Simulation summary

Q: What does G0W0@ωB97X-D3(BJ)//ωB97X-D3(BJ) give for gaseous SiH3(SiMe3) (name: (trimethylsilyl)silane)?
A: The ionization energy of occupied level 1, counted from the highest, degenerate levels grouped is 9.8 eV, the ionization energy of occupied level 2, counted from the highest, degenerate levels grouped is 11.1 eV, the ionization energy of occupied level 3, counted from the highest, degenerate levels grouped is 12.3 eV, the ionization energy of occupied level 4, counted from the highest, degenerate levels grouped is 13.7 eV, the ionization energy of occupied level 5, counted from the highest, degenerate levels grouped is 14.0 eV and the ionization energy of occupied level 6, counted from the highest, degenerate levels grouped is 14.5 eV.

Task: estimate the optB88-vdW//rev-vdW-DF2 result for the reaction Co(EtCp)2(g) + 28 H2O(g) → Co(s) + 14 CO2(g) + 37 H2(g) (remark: this method missed its lab check, putting depositions too far uphill).
Answer: reaction energy (electronic) 11.72 eV, free energy of reaction, ΔG$_{r}$, at 200 °C and a partial pressure of 1 bar for each gas -5.90 eV, free energy of reaction, ΔG$_{r}$, at 300 °C and a partial pressure of 1 bar for each gas -8.21 eV and free energy of reaction, ΔG$_{r}$, at 400 °C and a partial pressure of 1 bar for each gas -10.63 eV